{"formula": "ZrHfSeS5", "sg": "#6", "xc": "DFT-HSE06", "calculated energy band gap [eV]": 1.07}
{"formula": "Pb2Zr2AsS2", "sg": "#166", "xc": "r²SCAN+rVV10", "calculated energy band gap [eV]": 0.00}